Calculated properties

crystal, space group, case, method, calculated bandgap energy [eV]
Au₃Ni₄In₂, C2/m, under biaxial strain of +2% in the (001) plane, HSE03+SOC, 0.0